DFT results

crystal  space group  case  method  mobility of holes at 300 K by AMSET along the second-best axis [cm²/(V s)]  share of polar phonons in the pure crystal's scattering of holes at 300 K [%]  rate at which polar phonons scatter holes in the pure crystal at 300 K [per ps]  mobility with 10¹⁹ holes per cm³ at 300 K by AMSET [cm²/(V s)]  conductivity with 10¹⁹ holes per cm³ at 300 K by AMSET [S/cm]  peak power factor with holes at 300 K by AMSET along the best axis [μW/(cm K²)]
OsHf16Mg15N32  P-4m2  temperature: 300, carriers: holes, doping: 19  r²SCAN  15  75  30.3  10  16  13.9